With r²SCAN, we obtain for ordered Ga0.5Al0.5P in Cm a volume of 20.4 Å³/atom.

Calculations on the (010) surface plane of alumotantite (AlTaO4) (11.3-Å-thick slab) with HSE06@PBE yield an electron affinity χ of 3.04 eV.